[r²SCAN+rVV10] Bi8Lu8Na16HTe32 [No. 12], ISPIN = 1: formation energy = -1.01 eV/atom
[r2SCAN meta-GGA] Os2Sc4N [No. 227]: formation energy = -0.73 eV/atom
[r²SCAN+rVV10] SiAsSe [P21/c]: shear modulus = 17 GPa, Young's modulus = 43 GPa
[r²SCAN+rVV10] Bi5La3O8I8 [No. 99]: net magnetic moment = 0.00 μB/atom
[r2SCAN meta-GGA] (3 1 0)-oriented Al2WC3 surface [No. 36]: surface energy = 2.06 J/m2
[r²SCAN+rVV10] GeMoS2Cl4 [No. 149]: net magnetic moment = 0.00 μB/atom
[r2SCAN meta-GGA] Zr4SiB2N2 [No. 187], face: (0 0 1), rich: N: surface energy of the lowest termination of (001) at the N-rich limit = 2.07 J/m², work function of the lowest termination of (001) at the N-rich limit = 5.06 eV
[r2SCAN meta-GGA] Hf12CsB27 [No. 191]: density = 9.94 g/cm³, energy above competing phases = 63 meV/atom, cohesive energy = 7.00 eV/atom, states at Fermi level = 0.12 per eV per atom